Calculated properties

Compound & Case & Functional & Remark & Result \\
\hline
decomposition of surface-bound CH3CH2I to surface-bound CH2CH2I and H on Ir(111) with 7.8 coadsorbed CO per nm² & A = 1.03 nm² & optB88-vdW//rev-vdW-DF2 & the same calculation in rev-vdW-DF2 missed its lab check on clean surfaces' barriers; the barrier may be too high, as the path starts above the reactants' lowest state; the layer rearranges into a higher form than its reference, and a lower one may exist & ETS − E(gas-phase reactant) 1.00 eV; ΔΔE_TS (covered − clean, each vs. gas phase) 1.90 eV \\
CO2* → CO* + O* elementary reaction on Si-terminated Mo3Si ((110) facet) with an O precoverage of 17.0 per nm² & A = 1.35 nm² & rev-vdW-DF2 & this method missed its lab check on clean surfaces' barriers; the layer has a lower arrangement that the search missed; the surface itself rearranges; counts from the reactant's rearranged layer; the top may be too high, as its layer is in a higher form than the reactant's; the search may have missed a lower arrangement of the layer; may include a further rebuilding of the surface & ETS − E(gas-phase reactant) 1.48 eV \\
surface reaction SiH3N(CH3)2_ad → SiH2N(CH3)2_ad + H_ad on Si-terminated TaSi2(10-12) in the presence of 7.9 coadsorbed Br per nm² & A = 1.53 nm² & rev-vdW-DF2 & this method missed its lab check on clean surfaces' barriers; the layer has a lower arrangement that the search missed; the surface itself rearranges; the layer rearranges into a higher form than its reference, and a lower one may exist; may include a further rebuilding of the surface & ETS − E(gas-phase reactant) 0.87 eV \\
the reaction HCOOH* → HCOO* + H* on Ru(10-15) precovered with 2.4 Me-amd per nm² & 1.69 nm² cell, Me-amd: N,N'-dimethylacetamidinate & optB88-vdW//rev-vdW-DF2 & the same calculation in rev-vdW-DF2 missed its lab check on clean surfaces' barriers; any barrier to entering the layer is left out & ETS − E(gas-phase reactant) -0.56 eV \\
reaction CH3CH2OH* → CH3CHOH* + H* on Rh(111) precovered with 1.3 hfac per nm² & 1.57 nm² cell, hfac: hexafluoroacetylacetonate & optB88-vdW//rev-vdW-DF2 & the same calculation in rev-vdW-DF2 missed its lab check on clean surfaces' barriers; any barrier to entering the layer is left out & ETS − E(gas-phase reactant) -0.40 eV \\
the reaction CH3CH2OH* → CH3CH2O* + H* on Mo(110) precovered with 2.7 CH2CHCH2 per nm² & 1.12 nm² cell & rev-vdW-DF2 & this method missed its lab check on clean surfaces' barriers; any barrier to entering the layer is left out & ETS − E(gas-phase reactant) -0.46 eV \\
dissociation of adsorbed Si3H8 into SiH3SiH2SiH2* and H* on Si-terminated NiSi2(111) bearing 7.8 CO per nm² & A = 1.15 nm² & optB88-vdW//rev-vdW-DF2 & the same calculation in rev-vdW-DF2 missed its lab check on clean surfaces' barriers; the layer has a lower arrangement that the search missed; the surface itself rearranges; counts from the reactant's rearranged layer; the top may be too high, as its layer is in a higher form than the reactant's; the layer is metastable; any barrier to entering the layer is left out & ETS − E(gas-phase reactant) -0.03 eV \\
the reaction AlH(CH3)2* → Al(CH3)2* + H* on Al-terminated γ-TiAl(110) precovered with 7.3 I per nm² & 1.37 nm² cell & r²SCAN+rVV10//rev-vdW-DF2 & the same calculation in rev-vdW-DF2 missed its lab check on clean surfaces' barriers; the layer has a lower arrangement that the search missed; the surface itself rearranges; counts from the reactant's rearranged layer; the search may have missed a lower arrangement of the layer; may include a further rebuilding of the surface; the barrier may be too low, as DFT didn't follow the whole path; any barrier to entering the layer is left out; the slab's lower magnetic state isn't used & ETS − E(gas-phase reactant) -0.81 eV \\
surface step SiH3CH3* → CH3* + SiH3* on Si-terminated tetragonal WSi2(112) with a preadsorbed Cl coverage of 8.0 nm⁻² & A = 1.24 nm² & RPBE//rev-vdW-DF2 & the layer has a lower arrangement that the search missed; the surface itself rearranges; counts from the reactant's rearranged layer; the top may be too high, as its layer is in a higher form than the reactant's; may include a further rebuilding of the surface; only an estimate, as no saddle converged & ETS − E(gas-phase reactant) 4.39 eV; ΔΔE_TS (covered − clean, each vs. gas phase) 2.80 eV \\
reaction Ru(tmm)(CO)3* → Ru(tmm)(CO)2* + CO* on Al-terminated RuAl(100) precovered with 14.9 Al per nm² & 1.61 nm² cell, tmm: trimethylenemethane & RPBE//rev-vdW-DF2 & the saddle has no imaginary mode on a rigid slab; the surface itself rearranges; the layer is metastable; the top lies below the separated reactants or products & ETS − E(gas-phase reactant) 0.40 eV \\
reaction Co(iPr-amd)2* → Co(CH3CH(CH3)NC(CH2)NCH(CH3)CH3)(iPr-amd)* + H* on Si-terminated CoSi2(111) precovered with 6.1 Co per nm² & 1.49 nm² cell, iPr-amd: N,N'-diisopropylacetamidinate & r²SCAN+rVV10//rev-vdW-DF2 & the same calculation in rev-vdW-DF2 missed its lab check on clean surfaces' barriers; may include the slab's own magnetism; the program warned about an electronic state; may be bound too weakly, as this method favours another spin & ETS − E(gas-phase reactant) -2.41 eV \\
dissociation of adsorbed SiH3CH3 into adsorbed SiH2CH3 and H on Br-covered, Si-terminated tetragonal MoSi2(112) (6.5 Br nm⁻²) & A = 1.24 nm² & rev-vdW-DF2 & this method missed its lab check on clean surfaces' barriers; the layer has a lower arrangement that the search missed; the surface itself rearranges; the layer rearranges into a higher form than its reference, and a lower one may exist & ETS − E(gas-phase reactant) 0.89 eV \\
reaction Co(acac)3* → Co(CH3C(O)CHC(CH2)O)(acac)2* + H* on Co/Si-terminated CoSi(100) precovered with 3.8 I per nm² & 1.56 nm² cell, acac: acetylacetonate & RPBE//rev-vdW-DF2 & the search may have missed a lower arrangement of the layer; any barrier to entering the layer is left out & ETS − E(gas-phase reactant) 3.75 eV \\
elimination of one CH3CH(CH2)CH3 ligand from surface-bound Al(CH3CH(CH2)CH3)2(cyclopentadienyl), leaving Al(CH3CH(CH2)CH3)(cyclopentadienyl)* and CH3CH(CH2)CH3* on the Al-terminated (10-11) face of Ni2Al3 & - & RPBE//rev-vdW-DF2 & - & ETS − E(gas-phase reactant) 0.30 eV \\
dissociation of adsorbed HCl into adsorbed Cl and H on Si-terminated NbSi2(10-12) precovered with 9.1 Cl per nm² & A = 1.53 nm² & optB88-vdW//rev-vdW-DF2 & the same calculation in rev-vdW-DF2 missed its lab check on clean surfaces' barriers; the layer has a lower arrangement that the search missed; the surface itself rearranges; counts from the reactant's rearranged layer; the search may have missed a lower arrangement of the layer; may include a further rebuilding of the surface & ETS − E(gas-phase reactant) 0.73 eV \\
reaction NiCp(NO)* → Ni(cyclo[CCHCHCHCH])(NO)* + H* on Ni/Si-terminated NiSi(111) precovered with 5.2 CH3 per nm² & A = 1.16 nm² & optB88-vdW//rev-vdW-DF2 & the same calculation in rev-vdW-DF2 missed its lab check on clean surfaces' barriers; the barrier may be too high, as the path starts above the reactants' lowest state; the layer rearranges into a higher form than its reference, and a lower one may exist & ETS − E(gas-phase reactant) 0.96 eV; ΔΔE_TS (covered − clean, each vs. gas phase) 2.05 eV \\